We ran PBEsol on HSE06 geometries on a complex of a Sc dopant on a Hf site and an interstitial H atom in hafnia (HfO2) (space group #29) (charge -1, spin 1/2, about C1 symmetry, nucleus: Hf with 7 O at 2.03 to 2.27 Å, 4.71 Å from the atom with the most spin) (remark: hardly checked against measurements for such a metal; this charge is never the stable one; the electron may be partly the host's own; the orbital term is left out, and may be large; the isotropic part lacks core polarization) and found that its ¹⁷⁷Hf isotropic hyperfine parameter a_iso is 21.8 MHz and its ¹⁷⁷Hf dipolar HFC A_dip (A∥ = A_iso + 2A_dip) is 0.66 MHz.